| Compound | Space group | Method | Computed band gap [eV] |
|---|---|---|---|
| triclinic Re4AgLi3O8F16 | #1 | HSE | 2.47 |
| trigonal Ca4O5H2 | #164 | HSE | 5.79 |
| tetragonal NaCsTe | #129 | HSE | 2.90 |
| YTiO3Br | C2/m | HSE | 4.38 |
| orthorhombic BaLiGe2 | #62 | GGA-PBE | 0.00 |
| rhombohedral LaRbO2 | #166 | HSE | 4.86 |
| tetragonal SrLiSF | #129 | HSE | 4.69 |
| Sc3AlH | Pm-3m | r2SCAN+rVV10 | 0.00 |
| monoclinic Tl2C2O5 | #15 | HSE | 4.41 |
| trigonal Ba2H3Br | #164 | HSE | 3.09 |
| Mg3(BO3)F3 | P63/m | r²SCAN | 6.42 |
| CuBeGaCl6 | Cc | DD-r2SCANH with spin-orbit coupling | 6.85 |